Q: What does MACE-MPA-0+D3(BJ) (machine-learned potential) give for YAl3O6 [R3] (remark: without LO-TO splitting)?
A: The top zone-centre optical mode is 759 cm-1.

Q: What does DFT (PBE) give for BaSrTi2O6 [P4/mmm] ([001] axis strained uniaxially by -1.5%) (remark: without LO-TO splitting)?
A: The top zone-centre optical mode is 727 cm-1.